- orthorhombic CaCuMg5Zn (Imm2): PET-OMat-S (machine-learned potential) formation energy -0.09 eV/atom
- In4S3Se3 (Pm): PBEsol+D3 (remark: doubtful: it includes the strain energy of another functional's geometry) formation energy -0.58 eV/atom
- LaH2Cl (R-3m): DFT-LDA (remark: doubtful: it includes the strain energy of another functional's geometry) formation energy -1.38 eV/atom
- orthorhombic Al3NbTa2W6 (Immm): HSE06 hybrid DFT (remark: doubtful: it relaxed to a cell whose proportions differ from the given one's by over 8%) formation energy 0.15 eV/atom
- orthorhombic ordered Sb2Se0.5Te2.5 (Imm2): r2SCAN+D4 (remark: doubtful: it includes the strain energy of another functional's geometry) formation energy 0.03 eV/atom
- hexagonal CScSnZr (P-6m2): PET-OMAD-S (machine-learned potential) formation energy -0.82 eV/atom
- monoclinic S5SeTe2Zr4 (Pm): r2SCAN+D3(BJ) formation energy -1.62 eV/atom
- orthorhombic Ba2O3Sr (Immm): HSE06 hybrid DFT formation energy -2.60 eV/atom
- orthorhombic BrCoTe (Pmmn): vdW-DF (remark: doubtful: it includes the strain energy of another functional's geometry) formation energy -0.19 eV/atom
- Pt7Ag2 (P-31m): r2SCAN meta-GGA formation energy 0.00 eV/atom
- orthorhombic MoS3SeTa (Pmc21), 2D slab, 1L: r2SCAN+D3(BJ) formation energy -1.00 eV/atom
- YScPt2 (Fm-3m): DFT (PBEsol) formation energy -1.14 eV/atom
- tetragonal Al3Fe2 (I4/mmm): r2SCAN meta-GGA formation energy -0.21 eV/atom
- triclinic C7NH3S (P1): PET-OMat-S+D3(BJ) (machine-learned potential) formation energy 0.01 eV/atom
- orthorhombic Ag2Al5Co2Rh (Amm2): MACE-MPA-0 (machine-learned potential) (remark: doubtful: it relaxed to a cell whose proportions differ from the given one's by over 8%) formation energy -0.44 eV/atom
- rhombohedral Al4Pt2Rh (R-3m): TM (remark: doubtful: it includes the strain energy of another functional's geometry) formation energy -0.96 eV/atom